## amorphous Ga-Zn mixed oxide with a molar Ga-to-Zn ratio of 2:1, O atom (neighbours Ga at 1.81 Å (which has 4 O), Zn at 1.90 Å (4 O), Zn at 1.90 Å (4 O); 3.13 Å from the defect) at an O vacancy (charge +2; the missing O was bonded to 2 Ga and 2 Zn; nearest metals Ga at 2.1 Å, Zn at 2.2 Å, Ga at 2.4 Å, Ga at 3.5 Å and Zn at 3.5 Å)
r2SCAN with a full core hole results
remark: such values missed their lab check; a learned potential made the glass; includes a lasting rearrangement of the glass
chemical shift of the O K absorption edge onset vs. the same atom with the defect absent: -0.63 eV
O K-edge absorption centroid shift relative to the same atom without the defect: 0.23 eV

## amorphous multicomponent oxide with In, Ga and Zn cations in a mole ratio of 1:2:1, O atom (neighbours Ga at 1.82 Å (which has 4 O), In at 2.11 Å (5 O), In at 2.18 Å (5 O); 3.09 Å from the defect) at an O vacancy (charge 0; the missing O was bonded to 2 In and 1 Ga; nearest metals Zn at 1.5 Å, Ga at 1.8 Å, In at 2.2 Å, In at 2.4 Å and In at 3.7 Å)
r2SCAN with half a core hole results
remark: such values missed their lab check; a learned potential made the glass
chemical shift of the O K absorption edge onset vs. the same atom with the defect absent: -0.10 eV
O K-edge absorption centroid shift relative to the same atom without the defect: -0.02 eV

## amorphous InGaZnO4 with a low mass density of 5.53 g cm⁻³, O atom (neighbours Ga at 1.85 Å (which has 4 O), Zn at 2.06 Å (5 O), In at 2.18 Å (5 O); 1.74 Å from the defect) at an O vacancy (charge +2; the missing O was bonded to 2 In and 2 Zn; nearest metals In at 2.0 Å, Zn at 2.5 Å, In at 2.6 Å, Zn at 3.1 Å and Zn at 3.3 Å)
r2SCAN with a full core hole results
remark: such values missed their lab check; a learned potential made the glass; includes a lasting rearrangement of the glass
chemical shift of the O K absorption edge onset vs. the same atom with the defect absent: -0.57 eV
O K-edge absorption centroid shift relative to the same atom without the defect: -0.29 eV

## amorphous Ga-Zn oxide (Ga:Zn = 1:1), O atom (neighbours Ga at 1.88 Å (which has 4 O), Ga at 1.92 Å (4 O), Ga at 1.98 Å (4 O); 1.92 Å from the defect) at an O vacancy (charge +2; the missing O was bonded to 2 Ga and 2 Zn; nearest metals Ga at 1.8 Å, Ga at 2.4 Å, Zn at 2.5 Å, Zn at 2.8 Å and Zn at 2.8 Å)
r2SCAN with half a core hole results
remark: such values missed their lab check; a learned potential made the glass; includes a lasting rearrangement of the glass
chemical shift of the O K absorption edge onset vs. the same atom with the defect absent: -0.07 eV
O K-edge absorption centroid shift relative to the same atom without the defect: -0.30 eV

## amorphous In-Ga oxide (In:Ga = 1:2), O atom (neighbours In at 1.99 Å (which has 4 O), In at 2.02 Å (5 O), Ga at 2.05 Å (5 O); 2.85 Å from the defect) at an O vacancy (charge +2; the missing O was bonded to 1 In and 2 Ga; nearest metals Ga at 2.4 Å, In at 2.5 Å, Ga at 2.5 Å, In at 3.1 Å and Ga at 3.6 Å)
LAK with a full core hole on r2SCAN geometries results
remark: such values missed their lab check; a learned potential made the glass; includes a lasting rearrangement of the glass
chemical shift of the O K absorption edge onset vs. the same atom with the defect absent: -1.85 eV
O K-edge absorption centroid shift relative to the same atom without the defect: 0.61 eV

## amorphous multicomponent oxide with In, Ga and Zn cations in a mole ratio of 1:3:6, O atom (neighbours Ga at 1.81 Å (which has 4 O), Zn at 1.90 Å (4 O), Zn at 1.97 Å (4 O); 2.46 Å from the defect) at an O vacancy (charge 0; the missing O was bonded to 2 Ga and 2 Zn; nearest metals Ga at 1.5 Å, Zn at 1.6 Å, Zn at 2.3 Å, Ga at 2.7 Å and Ga at 3.5 Å)
r2SCAN with a full core hole results
remark: such values missed their lab check; a learned potential made the glass
chemical shift of the O K absorption edge onset vs. the same atom with the defect absent: -0.32 eV
O K-edge absorption centroid shift relative to the same atom without the defect: -0.13 eV

## amorphous In-Ga mixed oxide with a molar In-to-Ga ratio of 1:1, O atom (neighbours Ga at 1.83 Å (which has 4 O), Ga at 1.92 Å (4 O), Ga at 1.96 Å (3 O); 3.3 Å from the defect) at an O vacancy (charge 0; the missing O was bonded to 3 In and 1 Ga; nearest metals Ga at 1.6 Å, In at 2.1 Å, In at 2.6 Å, In at 2.6 Å and Ga at 3.6 Å)
r2SCAN with a full core hole results
remark: such values missed their lab check; a learned potential made the glass
chemical shift of the O K absorption edge onset vs. the same atom with the defect absent: -0.41 eV
O K-edge absorption centroid shift relative to the same atom without the defect: -0.02 eV

## amorphous In-Zn oxide (In:Zn = 5:1), O atom (of a hydroxyl; neighbours In at 2.26 Å (which has 6 O), In at 2.30 Å (5 O), In at 2.33 Å (6 O); H at 1.007 Å; 1.01 Å from the defect) at interstitial H (charge +1; as a hydroxyl; nearest metals In at 2.6 Å, In at 2.7 Å, In at 2.8 Å, In at 2.9 Å and In at 3.0 Å)
LAK with a full core hole on r2SCAN geometries results
remark: such values missed their lab check; a learned potential made the glass
chemical shift of the O K absorption edge onset vs. the same atom with the defect absent: 2.00 eV
O K-edge absorption centroid shift relative to the same atom without the defect: 1.30 eV

## amorphous Ga2O3, O atom (neighbours Ga at 1.91 Å (which has 4 O), Ga at 1.93 Å (5 O), Ga at 2.24 Å (5 O), Ga at 2.27 Å (5 O); 1.55 Å from the defect) at an O vacancy (charge +2; the missing O was bonded to 3 Ga; nearest metals Ga at 1.7 Å, Ga at 2.0 Å, Ga at 2.8 Å, Ga at 3.3 Å and Ga at 3.3 Å)
LAK with a full core hole on r2SCAN geometries results
remark: such values missed their lab check; a learned potential made the glass; includes a lasting rearrangement of the glass
chemical shift of the O K absorption edge onset vs. the same atom with the defect absent: -0.80 eV
O K-edge absorption centroid shift relative to the same atom without the defect: -1.10 eV

## amorphous In-Zn oxide (In:Zn = 1:2), O atom (neighbours Zn at 1.98 Å (which has 4 O), Zn at 1.99 Å (4 O), Zn at 2.00 Å (4 O), In at 2.08 Å (5 O); 2.38 Å from the defect) at an O vacancy (charge +2; the missing O was bonded to 2 In and 2 Zn; nearest metals In at 2.4 Å, Zn at 2.5 Å, Zn at 2.7 Å, In at 2.8 Å and Zn at 2.9 Å)
r2SCAN with half a core hole results
remark: such values missed their lab check; a learned potential made the glass; includes a lasting rearrangement of the glass
chemical shift of the O K absorption edge onset vs. the same atom with the defect absent: -0.33 eV
O K-edge absorption centroid shift relative to the same atom without the defect: 0.01 eV

## amorphous multicomponent oxide with In, Ga and Zn cations in a mole ratio of 4:1:1, O atom (of a hydroxyl; neighbours Ga at 2.12 Å (which has 5 O), In at 2.19 Å (6 O), In at 2.29 Å (6 O); H at 0.986 Å; 0.99 Å from the defect) at interstitial H (charge +1; as a hydroxyl; nearest metals Ga at 2.7 Å, Ga at 2.7 Å, In at 2.8 Å, In at 2.8 Å and In at 3.0 Å)
LAK with a full core hole on r2SCAN geometries results
remark: such values missed their lab check; a learned potential made the glass
chemical shift of the O K absorption edge onset vs. the same atom with the defect absent: 1.69 eV
O K-edge absorption centroid shift relative to the same atom without the defect: 1.21 eV

## amorphous In-Zn mixed oxide with a molar In-to-Zn ratio of 2:1, O atom (neighbours Zn at 1.88 Å (which has 4 O), Zn at 2.01 Å (5 O), In at 2.12 Å (6 O); 2.95 Å from the defect) at an O vacancy (charge +2; the missing O was bonded to 2 In and 1 Zn; nearest metals In at 2.1 Å, Zn at 2.4 Å, In at 3.0 Å, Zn at 3.0 Å and In at 3.2 Å)
LAK with a full core hole on r2SCAN geometries results
remark: such values missed their lab check; a learned potential made the glass; includes a lasting rearrangement of the glass
chemical shift of the O K absorption edge onset vs. the same atom with the defect absent: -0.48 eV
O K-edge absorption centroid shift relative to the same atom without the defect: 0.04 eV

## amorphous In-Ga oxide (In:Ga = 1:5), O atom (neighbours Ga at 1.87 Å (which has 5 O), Ga at 1.88 Å (4 O), Ga at 1.96 Å (4 O); 2.87 Å from the defect) at an O vacancy (charge +2; the missing O was bonded to 2 In and 2 Ga; nearest metals Ga at 2.0 Å, In at 2.4 Å, In at 3.0 Å, Ga at 3.1 Å and In at 3.3 Å)
r2SCAN with half a core hole results
remark: such values missed their lab check; a learned potential made the glass; includes a lasting rearrangement of the glass
chemical shift of the O K absorption edge onset vs. the same atom with the defect absent: 0.59 eV
O K-edge absorption centroid shift relative to the same atom without the defect: 0.21 eV

## amorphous Ga-Zn oxide (Ga:Zn = 1:2), O atom (of a hydroxyl; neighbours Zn at 1.87 Å (which has 4 O), Zn at 1.93 Å (4 O); H at 0.972 Å; 0.97 Å from the defect) at interstitial H (charge +1; as a hydroxyl; nearest metals Zn at 2.4 Å, Zn at 2.5 Å, Ga at 2.6 Å, Zn at 2.7 Å and Ga at 3.4 Å)
LAK with a full core hole on r2SCAN geometries results
remark: such values missed their lab check; a learned potential made the glass; includes a lasting rearrangement of the glass
chemical shift of the O K absorption edge onset vs. the same atom with the defect absent: 2.08 eV
O K-edge absorption centroid shift relative to the same atom without the defect: 0.81 eV

## amorphous multicomponent oxide with In, Ga and Zn cations in a mole ratio of 2:3:1, O atom (neighbours Ga at 1.81 Å (which has 4 O), Ga at 1.85 Å (3 O), In at 2.24 Å (6 O); 3.26 Å from the defect) at an O vacancy (charge 0; the missing O was bonded to 1 In and 2 Ga; nearest metals Ga at 1.7 Å, Ga at 1.8 Å, In at 2.6 Å, In at 3.2 Å and Zn at 3.5 Å)
r2SCAN with a full core hole results
remark: such values missed their lab check; a learned potential made the glass
chemical shift of the O K absorption edge onset vs. the same atom with the defect absent: -0.30 eV
O K-edge absorption centroid shift relative to the same atom without the defect: 0.33 eV

## amorphous In-Ga mixed oxide with a molar In-to-Ga ratio of 2:1, O atom (of a hydroxyl; neighbours In at 2.12 Å (which has 6 O), In at 2.17 Å (6 O), In at 2.34 Å (6 O); H at 0.998 Å; 1.0 Å from the defect) at interstitial H (charge +1; as a hydroxyl; nearest metals In at 2.4 Å, In at 2.4 Å, In at 2.7 Å, Ga at 2.7 Å and Ga at 2.9 Å)
r2SCAN with a full core hole results
remark: such values missed their lab check; a learned potential made the glass
chemical shift of the O K absorption edge onset vs. the same atom with the defect absent: 2.06 eV
O K-edge absorption centroid shift relative to the same atom without the defect: 1.11 eV

## amorphous Ga-Zn oxide (Ga:Zn = 5:1), O atom (neighbours Ga at 1.82 Å (which has 4 O), Zn at 1.95 Å (4 O), Ga at 2.01 Å (4 O); 2.88 Å from the defect) at an O vacancy (charge 0; the missing O was bonded to 3 Ga; nearest metals Ga at 1.5 Å, Ga at 1.5 Å, Ga at 2.0 Å, Ga at 3.2 Å and Zn at 3.3 Å)
LAK with a full core hole on r2SCAN geometries results
remark: such values missed their lab check; a learned potential made the glass
chemical shift of the O K absorption edge onset vs. the same atom with the defect absent: -1.06 eV
O K-edge absorption centroid shift relative to the same atom without the defect: -0.21 eV

## amorphous multicomponent oxide with In, Ga and Zn cations in a mole ratio of 3:1:2, O atom (of a hydroxyl; neighbours Zn at 2.01 Å (which has 4 O), Ga at 2.04 Å (5 O), Zn at 2.23 Å (5 O); H at 0.987 Å; 0.99 Å from the defect) at interstitial H (charge +1; as a hydroxyl; nearest metals In at 2.5 Å, Zn at 2.5 Å, Zn at 2.5 Å, Ga at 2.7 Å and Ga at 3.0 Å)
LAK with a full core hole on r2SCAN geometries results
remark: such values missed their lab check; a learned potential made the glass
chemical shift of the O K absorption edge onset vs. the same atom with the defect absent: 1.70 eV
O K-edge absorption centroid shift relative to the same atom without the defect: 0.90 eV

## amorphous multicomponent oxide with In, Ga and Zn cations in a mole ratio of 2:1:1, O atom (neighbours Ga at 1.93 Å (which has 5 O), Zn at 1.98 Å (4 O), In at 2.25 Å (5 O), In at 2.37 Å (5 O); 2.55 Å from the defect) at an O vacancy (charge 0; the missing O was bonded to 1 In, 1 Ga and 1 Zn; nearest metals Ga at 1.4 Å, In at 1.8 Å, Zn at 2.0 Å, In at 3.6 Å and In at 3.8 Å)
LAK with a full core hole on r2SCAN geometries results
remark: such values missed their lab check; a learned potential made the glass
chemical shift of the O K absorption edge onset vs. the same atom with the defect absent: -0.20 eV
O K-edge absorption centroid shift relative to the same atom without the defect: -0.02 eV

## amorphous multicomponent oxide with In, Ga and Zn cations in a mole ratio of 3:1:1, O atom (neighbours Ga at 1.91 Å (which has 4 O), Zn at 2.05 Å (4 O), In at 2.27 Å (5 O), In at 2.32 Å (5 O); 2.73 Å from the defect) at an O vacancy (charge 0; the missing O was bonded to 3 In; nearest metals In at 1.7 Å, In at 1.9 Å, In at 2.0 Å, In at 3.6 Å and Zn at 3.7 Å)
LAK with a full core hole on r2SCAN geometries results
remark: such values missed their lab check; a learned potential made the glass
chemical shift of the O K absorption edge onset vs. the same atom with the defect absent: -0.44 eV
O K-edge absorption centroid shift relative to the same atom without the defect: -0.08 eV

## amorphous multicomponent oxide with In, Ga and Zn cations in a mole ratio of 4:2:3, O atom (neighbours Zn at 1.91 Å (which has 4 O), Zn at 1.94 Å (4 O), In at 2.01 Å (5 O); 3.25 Å from the defect) at an O vacancy (charge +2; the missing O was bonded to 1 In, 1 Ga and 1 Zn; nearest metals Zn at 2.2 Å, In at 2.2 Å, Ga at 2.3 Å, Zn at 3.3 Å and In at 3.4 Å)
r2SCAN with half a core hole results
remark: such values missed their lab check; a learned potential made the glass
chemical shift of the O K absorption edge onset vs. the same atom with the defect absent: -1.65 eV
O K-edge absorption centroid shift relative to the same atom without the defect: -0.20 eV

## amorphous In-Ga-Zn oxide (In:Ga:Zn = 1:3:2), O atom (neighbours Ga at 1.84 Å (which has 4 O), Ga at 1.90 Å (5 O), In at 2.11 Å (5 O); 2.9 Å from the defect) at an O vacancy (charge +2; the missing O was bonded to 2 Ga and 1 Zn; nearest metals Ga at 1.9 Å, Zn at 2.6 Å, Ga at 2.6 Å, Ga at 3.3 Å and Zn at 3.4 Å)
r2SCAN with half a core hole results
remark: such values missed their lab check; a learned potential made the glass
chemical shift of the O K absorption edge onset vs. the same atom with the defect absent: -0.58 eV
O K-edge absorption centroid shift relative to the same atom without the defect: -0.04 eV

## amorphous In-Zn mixed oxide with a molar In-to-Zn ratio of 1:5, O atom (of a hydroxyl; neighbours Zn at 1.97 Å (which has 5 O), Zn at 2.03 Å (5 O), Zn at 2.10 Å (5 O); H at 0.969 Å; 0.97 Å from the defect) at interstitial H (charge +1; as a hydroxyl; nearest metals Zn at 2.4 Å, Zn at 2.5 Å, Zn at 2.6 Å, Zn at 2.6 Å and Zn at 2.7 Å)
r2SCAN with a full core hole results
remark: such values missed their lab check; a learned potential made the glass; includes a lasting rearrangement of the glass
chemical shift of the O K absorption edge onset vs. the same atom with the defect absent: 1.28 eV
O K-edge absorption centroid shift relative to the same atom without the defect: 1.27 eV

## amorphous multicomponent oxide with In, Ga and Zn cations in a mole ratio of 2:1:3, O atom (of a hydroxyl; neighbours Zn at 1.97 Å (which has 4 O), Zn at 1.97 Å (4 O), Zn at 2.10 Å (4 O); H at 0.986 Å; 0.99 Å from the defect) at interstitial H (charge +1; as a hydroxyl; nearest metals Zn at 2.4 Å, Zn at 2.5 Å, Zn at 2.6 Å, Ga at 2.9 Å and Zn at 3.2 Å)
r2SCAN with half a core hole results
remark: such values missed their lab check; a learned potential made the glass; includes a lasting rearrangement of the glass
chemical shift of the O K absorption edge onset vs. the same atom with the defect absent: 2.49 eV
O K-edge absorption centroid shift relative to the same atom without the defect: 1.23 eV

## amorphous Ga-Zn oxide (Ga:Zn = 1:5), O atom (of a hydroxyl; neighbours Zn at 2.01 Å (which has 4 O), Zn at 2.09 Å (4 O), Zn at 2.18 Å (4 O); H at 0.969 Å; 0.97 Å from the defect) at interstitial H (charge +1; as a hydroxyl; nearest metals Zn at 2.6 Å, Zn at 2.7 Å, Zn at 2.8 Å, Zn at 3.0 Å and Zn at 3.0 Å)
LAK with a full core hole on r2SCAN geometries results
remark: such values missed their lab check; a learned potential made the glass; includes a lasting rearrangement of the glass
chemical shift of the O K absorption edge onset vs. the same atom with the defect absent: 1.80 eV
O K-edge absorption centroid shift relative to the same atom without the defect: 0.71 eV

## amorphous In-Ga-Zn oxide (In:Ga:Zn = 2:1:2), O atom (neighbours Ga at 1.93 Å (which has 3 O), In at 2.06 Å (5 O), In at 2.08 Å (4 O); 2.99 Å from the defect) at an O vacancy (charge 0; the missing O was bonded to 1 In, 1 Ga and 1 Zn; nearest metals Ga at 1.7 Å, Zn at 1.8 Å, Zn at 2.6 Å, In at 2.9 Å and Ga at 3.7 Å)
r2SCAN with half a core hole results
remark: such values missed their lab check; a learned potential made the glass
chemical shift of the O K absorption edge onset vs. the same atom with the defect absent: -0.82 eV
O K-edge absorption centroid shift relative to the same atom without the defect: -0.12 eV

## amorphous In-Zn mixed oxide with a molar In-to-Zn ratio of 1:1, O atom (neighbours Zn at 1.87 Å (which has 3 O), Zn at 1.94 Å (4 O), Zn at 2.03 Å (4 O), Zn at 2.14 Å (4 O); 2.28 Å from the defect) at an O vacancy (charge +2; the missing O was bonded to 1 In and 2 Zn; nearest metals Zn at 2.1 Å, Zn at 2.1 Å, In at 2.5 Å, In at 3.4 Å and Zn at 3.5 Å)
r2SCAN with half a core hole results
remark: such values missed their lab check; a learned potential made the glass
chemical shift of the O K absorption edge onset vs. the same atom with the defect absent: -0.23 eV
O K-edge absorption centroid shift relative to the same atom without the defect: -0.19 eV

## amorphous multicomponent oxide with In, Ga and Zn cations in a mole ratio of 1:1:2, O atom (neighbours Ga at 1.94 Å (which has 4 O), Zn at 2.00 Å (4 O), Zn at 2.02 Å (3 O), Zn at 2.04 Å (4 O); 2.5 Å from the defect) at an O vacancy (charge 0; the missing O was bonded to 2 In and 2 Zn; nearest metals Zn at 1.6 Å, In at 1.9 Å, In at 2.4 Å, Zn at 2.6 Å and Ga at 3.3 Å)
LAK with a full core hole on r2SCAN geometries results
remark: such values missed their lab check; a learned potential made the glass
chemical shift of the O K absorption edge onset vs. the same atom with the defect absent: -0.21 eV
O K-edge absorption centroid shift relative to the same atom without the defect: -0.15 eV

## amorphous In-Ga mixed oxide with a molar In-to-Ga ratio of 3:1, O atom (neighbours Ga at 1.97 Å (which has 5 O), In at 2.24 Å (4 O), In at 2.24 Å (6 O), In at 2.28 Å (5 O); 2.61 Å from the defect) at an O vacancy (charge 0; the missing O was bonded to 3 In and 1 Ga; nearest metals In at 1.7 Å, In at 2.0 Å, Ga at 2.4 Å, In at 2.7 Å and In at 3.6 Å)
LAK with a full core hole on r2SCAN geometries results
remark: such values missed their lab check; a learned potential made the glass
chemical shift of the O K absorption edge onset vs. the same atom with the defect absent: -0.20 eV
O K-edge absorption centroid shift relative to the same atom without the defect: 0.05 eV